- gas-phase reaction GaMe2(hmds) → GaMe2 + hmds, hmds: bis(trimethylsilyl)amido: PBE0-D3(BJ) (remark: not checked against measurements) bond dissociation enthalpy, ΔH_298 390.1 kJ/mol, ΔS of reaction at T = 298 K and p = 1 bar 215 J/(mol K)
- a free-standing (100) film of 6 cation layers cut from monoclinic (P21/c) HfO2, at -1.5% biaxial strain, bare: r²SCAN+rVV10 (remark: not checked against measurements) effective coordination number (ECoN) of cation layer 1, counted from the surface (average of the two surfaces) 5.4, effective coordination number (ECoN) of cation layer 2, counted from the surface (average of the two surfaces) 6.8, effective coordination number (ECoN) of cation layer 3, counted from the surface (average of the two surfaces) 6.8
- gaseous TMCTS, name: 2,4,6,8-tetramethylcyclotetrasiloxane: binary-encounter-Bethe (BEB) theory on Hartree-Fock orbitals with an ωB97M-V threshold (remark: not checked against measurements) 100 eV total electron ionisation (EI) cross-section 27.0 Å², 200 eV total electron ionisation (EI) cross-section 21.9 Å², 500 eV total electron ionisation (EI) cross-section 13.0 Å², 1000 eV total electron ionisation (EI) cross-section 7.91 Å²
- CH$_3$NCCH* + O* -> CH$_2$NCCH* + OH* on Ru (10$\bar{1}$1): harmonic transition-state theory on optB88-vdW//rev-vdW-DF2 (remark: the same calculation in rev-vdW-DF2 missed its lab check on barriers) log10(k$_f$/s⁻¹) at 200 °C, per site at unit coverages -3.3, log10(k$_f$/s⁻¹) at 300 °C, per site at unit coverages -0.5, log10(k$_f$/s⁻¹) at 400 °C, per site at unit coverages 1.4, log₁₀(k_−1/s⁻¹), reverse step, per site with θ = 1 for each reacting adsorbate, T = 300 °C 5.0
- AlMeCl2 adsorbed on α-cristobalite SiO2(101) with 2.4 OSiMe3 and 2.4 OH per nm², coverage 0.61 per nm², intact: r²SCAN+rVV10 (remark: not checked against measurements; distant slab atoms move, so it may depend on the cell's size; one of several forms of this termination; counts from the monomer, though the vapour can be largely dimers) binding energy to the surface (negative if bound) -1.42 eV
- a-InGaZnO$_4$, Zn atom (bonded to 4 O; 3.14 Å from the defect) at interstitial H (charge -1; as a hydroxyl; nearest metals Zn at 2.5 Å, Ga at 2.7 Å, Zn at 2.7 Å, In at 2.8 Å and Zn at 2.8 Å): LAK on r²SCAN geometries (remark: such values missed their lab check; a learned potential made the glass; metals trap two of the electrons, and in HSE06 such forms are almost never as stable as charge +1; includes a lasting rearrangement of the glass) zinc-67 quadrupolar coupling C_Q 19.8 MHz
- a single Bi adatom on Mo(110): transition-state theory on PBEsol with r²SCAN+rVV10's prefactor (remark: the same calculation in r2SCAN+rVV10 missed its lab check on barriers) site-to-site jump frequency per path along the easiest direction at 25 °C 4700 s⁻¹, site-to-site jump frequency per path along the easiest direction at 100 °C 240000 s⁻¹, site-to-site jump frequency per path along the easiest direction at 250 °C 2.1e+07 s⁻¹, site-to-site jump frequency per path along the easiest direction at 400 °C 2.4e+08 s⁻¹
- Si-I, Al$_{Si}$–Al$_{Si}$, charge -1, spin 1/2, about D3d symmetry, nucleus: Si with 4 Si at 2.35 to 2.36 Å, 7.59 Å from the atom with the most spin, mean of 6 alike: HSE06 (remark: the isotropic part lacks core polarization) weakest principal silicon-29 hyperfine coupling -1.71 MHz, intermediate-magnitude principal value of the ²⁹Si hyperfine tensor -1.78 MHz, ²⁹Si HF tensor principal value A$_{ii}$ (largest in magnitude) -4.16 MHz
- β-Si$_3$N$_4$(0001), bare, reaction Hf(NMe2)4 → Hf(NMe2)3* + NMe2* (dissociative adsorption), 1.50 nm² supercell: rev-vdW-DF2//r²SCAN+rVV10 (remark: not checked against measurements) adsorption energy before reaction (negative if bound) -5.61 eV